DFT results

## shorted metal-ferroelectric-metal structure of Pca2_1 ZrO2(111) with Ru(0001) as top and bottom electrodes, 6 cation planes thick, hcp Ru strained to fit the film, abrupt single-domain model, polarization counted from cubic fluorite, polarized from bottom to top, with one O vacancy just under cation plane 6 from the bottom (by its place in the cubic fluorite), on a site that is fourfold in the bulk, one per 46 Å², neutral cell
r2SCAN+rVV10 results
remark: not checked against measurements; includes a slide or shear of the stack; includes the electrode's rearranging
uncorrected vacancy formation energy referenced to O2 at 0 K: 5.57 eV

## w-AlN(0001) capacitor (W(110) electrodes, shorted, V = 0), 8 cation planes thick, bcc W strained to fit the film, abrupt single-domain model, polarized from bottom to top, with one N vacancy in the layer of cation plane 4 from the bottom, one per 42 Å², neutral cell
RPBE on r2SCAN+rVV10 geometries results
remark: not checked against measurements
uncorrected vacancy formation energy referenced to N2 at 0 K: 4.85 eV

## a shorted capacitor of wurtzite Al0.67Sc0.33N (0001) between Mo(110) electrodes, 8 cation planes thick, ordered alloy with zigzag chains of the rarer cation, bcc Mo strained to fit the film, abrupt single-domain model, polarized from bottom to top, with one N vacancy in the layer of cation plane 5 from the bottom, one per 83 Å², neutral cell
PBEsol with a finer k-mesh on r2SCAN+rVV10 geometries results
remark: not checked against measurements
uncorrected vacancy formation energy referenced to N2 at 0 K: 4.29 eV

## wurtzite AlN(0001) slab between two RuAl(110) contacts held at equal potential, 8 cation planes thick, CsCl-type RuAl strained to fit the film, abrupt single-domain model, polarized from bottom to top, with one N vacancy in the outermost layer at the bottom interface, one per 83 Å², neutral cell
LDA on r2SCAN+rVV10 geometries results
remark: not checked against measurements; the electrode is strained by up to 6.2%; an electrode reconstructed
uncorrected vacancy formation energy referenced to N2 at 0 K: 2.53 eV

## a shorted capacitor of wurtzite AlN (0001) between Al(111) electrodes, 8 cation planes thick, fcc Al strained to fit the film, abrupt single-domain model, polarized from bottom to top, with one N vacancy in the layer of cation plane 7 from the bottom, one per 58 Å², neutral cell
PBEsol on r2SCAN+rVV10 geometries results
remark: not checked against measurements; an electrode reconstructed
uncorrected vacancy formation energy referenced to N2 at 0 K: 4.91 eV